Computed values

C$_{28}$H$_{18}$P$_{6}$ (P$\bar{1}$) was studied in rVV10 (remark: doubtful: it relaxed to a cell whose proportions differ from the given one's by over 8%), where its m$_{h}$* (harmonic average over directions) equals 0.499 m0.

Within DSH, C$_{6}$H$_{14}$O$_{5}$ (C2) (under 3 GPa) is found to have a calculated energy gap of 10.1 eV.

Within r2SCAN+D3(BJ), SiSSe (Pmm2) is found to have an atomic volume of 23 A^3/atom.

Within r²SCAN, MgScPt4Si2 (Amm2) is found to have an atomic volume of 16 A^3/atom.

Within HSE06, Ba2ZnAl (Imm2) (-0.75% biaxial strain in the (100) plane) is found to have an atomic volume of 33 A^3/atom.

Within HISS, CuV$_{2}$O$_{6}$ (copper(II) metavanadate) (P$\bar{1}$) (uniaxially strained by +2% along [001], zero transverse strain) is found to have a total magnetic moment per atom of 0.1 μB/atom.

Ba$_{7}$Sb$_{3}$N$_{2}$ (I4/mmm) was studied in r²SCAN, where its volumetric mass density equals 5.292 g/cm3, its mean distance to the closest neighbouring atom equals 2.996 Å, its lattice parameter along the a axis equals 5.377 Å, its unit-cell parameter c equals 29.41 Å and its mean radius of the first coordination shell around the antimony site equals 3.781 Å.

Within WC, HfAgZn$_{6}$ (P4/mmm) is found to have a density of states N(E) averaged over approximately E$_{F}$ ± 0.2 eV of 0.304 states/eV per atom.

Within HSE06, LaYO$_{2}$Te (I4mm) is found to have an atomic volume of 21 A^3/atom.

Within B1WC, K2NiF4-type Ca2GeO4 (I4/mmm) (+0.75% biaxial strain in the (001) plane) is found to have a calculated energy gap of 4.7 eV.

Ba$_{2}$Zn$_{7}$Sn (P$\bar{4}$m2) was studied in PBEsol, where its density of states N(E) averaged over approximately E$_{F}$ ± 0.2 eV equals 0.633 states/eV per atom.

YInCu$_{2}$Te$_{4}$ (P2/m) was studied in WC (remark: doubtful: it includes the strain energy of another functional's geometry), where its formation energy from the elements equals -0.4 eV/atom.